Simulation summary

PBEsol+DMFT run on Rh3As2 (space group No. 115) finished: largest long-lived d-shell local moment in the paramagnetic state = 0.053 μ_B, max. instantaneous d moment = 1.179 μ_B, quasiparticle mass enhancement factor m*/m_b = 1.106
PBEsol+DMFT run on K2TaRuO6 (space group Fm-3m) finished: largest long-lived d-shell local moment in the paramagnetic state = 2.227 μ_B, max. instantaneous d moment = 2.575 μ_B
PBEsol+DMFT run on Nb2Hf (space group No. 189) finished: largest long-lived d-shell local moment in the paramagnetic state = 0.175 μ_B, max. instantaneous d moment = 1.762 μ_B, quasiparticle mass enhancement factor m*/m_b = 1.100
PBEsol+DMFT run on MoReSn2S8 (space group No. 156) finished: largest long-lived d-shell local moment in the paramagnetic state = 0.064 μ_B, max. instantaneous d moment = 1.760 μ_B, quasiparticle mass enhancement factor m*/m_b = 1.025
PBEsol+DMFT run on titanium dioxide (TiO2) (space group No. 59) finished: largest long-lived d-shell local moment in the paramagnetic state = 0.038 μ_B, max. instantaneous d moment = 1.181 μ_B
PBEsol+DMFT run on antiperovskite tetramanganese nitride (space group No. 221), at 3 GPa finished: largest long-lived d-shell local moment in the paramagnetic state = 3.829 μ_B, max. instantaneous d moment = 3.928 μ_B
PBEsol+DMFT run on NiZnLa2O6 (space group No. 148) finished: largest long-lived d-shell local moment in the paramagnetic state = 0.000 μ_B, max. instantaneous d moment = 1.182 μ_B
PBEsol+DMFT run on PtNiGe2Si2 (space group R-3m) finished: largest long-lived d-shell local moment in the paramagnetic state = 0.019 μ_B, max. instantaneous d moment = 0.988 μ_B, quasiparticle mass enhancement factor m*/m_b = 1.057
PBEsol+DMFT run on ScNbB2 (space group Amm2) finished: largest long-lived d-shell local moment in the paramagnetic state = 0.142 μ_B, max. instantaneous d moment = 1.707 μ_B, quasiparticle mass enhancement factor m*/m_b = 1.061
PBEsol+DMFT run on AlRh2Si2 (space group No. 12) finished: largest long-lived d-shell local moment in the paramagnetic state = 0.031 μ_B, max. instantaneous d moment = 1.113 μ_B, quasiparticle mass enhancement factor m*/m_b = 1.033
PBEsol+DMFT run on ordered W0.375Mo0.625 (space group No. 123), on the lattice of W3Cr5 finished: largest long-lived d-shell local moment in the paramagnetic state = 0.081 μ_B, max. instantaneous d moment = 1.701 μ_B, quasiparticle mass enhancement factor m*/m_b = 1.049
PBEsol+DMFT run on vanadium phosphide (VP) (space group No. 187) finished: largest long-lived d-shell local moment in the paramagnetic state = 0.120 μ_B, max. instantaneous d moment = 1.837 μ_B, quasiparticle mass enhancement factor m*/m_b = 1.231
PBEsol+DMFT run on PtCoGeSi (space group No. 26) finished: largest long-lived d-shell local moment in the paramagnetic state = 0.098 μ_B, max. instantaneous d moment = 1.334 μ_B, quasiparticle mass enhancement factor m*/m_b = 1.180
PBEsol+DMFT run on CrRbTe2 (space group No. 160) finished: largest long-lived d-shell local moment in the paramagnetic state = 3.460 μ_B, max. instantaneous d moment = 3.647 μ_B
PBEsol+DMFT run on cubic perovskite strontium ferrate(IV), -3% biaxial strain in the (110) plane finished: largest long-lived d-shell local moment in the paramagnetic state = 3.633 μ_B, max. instantaneous d moment = 3.808 μ_B
PBEsol+DMFT run on AgRhIrCa2 (space group No. 8) finished: largest long-lived d-shell local moment in the paramagnetic state = 0.144 μ_B, max. instantaneous d moment = 1.103 μ_B, quasiparticle mass enhancement factor m*/m_b = 1.093